Calculated properties

unsupported 5-cation-layer (111) slab cleaved from ferroelectric o-Hf₀.₅Zr₀.₅O₂ (Pca21), polar along c, Hf and Zr ordered in alternate layers, after adsorption of 6 H₂O on each face of the 45 Å² cell by r²SCAN+rVV10 (remark: not checked against measurements) -> mean bond length of O bound to 3 cations (at the polarization's positive face) 2.11 Å, mean Bader charge of O bound to 3 cations (at the polarization's positive face) -1.32 e, mean bond length of O bound to 4 cations (at the polarization's positive face) 2.19 Å, mean Bader charge of O bound to 4 cations (at the polarization's positive face) -1.34 e, mean bond length of OH bound to 1 cation (at the polarization's positive face) 2.18 Å, mean Bader charge of OH bound to 1 cation (at the polarization's positive face) -0.70 e